Computed values

## ordered Cd₀.₂₅Zn₀.₇₅O in Amm2
DFT (PBE) results
m_h* (harmonic average over directions): 0.234 m_0
Hill shear modulus: 28.78 GPa
aggregate Young's modulus Y (VRH): 79.33 GPa
VRH Poisson's ratio: 0.378
v_L (polycrystal): 5.179 km/s